DFT results

InAlPAs in R3m, (0001) plane strained biaxially by -1%; DFT-PBEsol (remark: doubtful); effective mass of electrons: 0.08 m0
BaSr2Hf3O9 in P-3m1; DFT-PBE; effective mass of electrons: 0.48 m0
WTe2, sheet; MS2; effective mass of electrons: 0.30 m0
Ba2HfZrN4 in P4mm; DFT-PBEsol (remark: doubtful); effective mass of electrons: 0.27 m0
GeSiN2O in P21; DFT-r2SCAN; effective mass of electrons: 0.42 m0
LuGa2AlO6 in R3; DFT-r2SCAN; effective mass of electrons: 0.33 m0
BaB2ZrO6 in R-3, -3% biaxial strain in the (0001) plane; PW91 (remark: doubtful); effective mass of electrons: 1.51 m0
HfSe2, atomically thin sheet; DFT (LDA); effective mass of electrons: 0.29 m0
CdPbSi2O7 in C2; DFT-r2SCAN; effective mass of electrons: 0.39 m0
InGaAl5As7 in Cm; DFT-PBE; effective mass of electrons: 0.08 m0
K2TaNbO6 in C2; DFT-PBEsol (remark: doubtful); effective mass of electrons: 2.25 m0
Pb2SbBr in P3m1; DFT-PBE; effective mass of electrons: 0.38 m0
NaLiTa2O6 in R3; DFT-PBEsol (remark: doubtful); effective mass of electrons: 0.84 m0
CaAg2ZrTe4 in Cmm2; DFT-PBE; effective mass of electrons: 0.51 m0
Si5GeN8 in Pm, -2.4% biaxial strain in the (100) plane; DFT-PBEsol; effective mass of electrons: 0.87 m0
W4SSe7 in Pm, +3.6% shear strain between [010] and [001]; PBE+D3(BJ) (remark: doubtful); effective mass of electrons: 0.46 m0